[PBE0-D3(BJ)] gaseous CH3CH2NCH2: minimum C-H distance = 1.090 Å, longest C–H bond distance = 1.10 Å, minimum C-N distance = 1.260 Å, longest C–N bond distance = 1.44 Å, C-C distance = 1.52 Å